Formula, Case, Functional, Remark, Energy of the heaped or upright form less the flat-lying form [eV]
supported Ru_3 cluster on bare m-HfO2(-111), unreacted with the surface, rev-vdW-DF2, the same calculation in r2SCAN+rVV10 missed its lab check; the flat form isn't level, 0.34
Ru4 cluster adsorbed on monolayer WSe2, unreacted with the surface, rev-vdW-DF2, the same calculation in r2SCAN+rVV10 missed its lab check, -0.69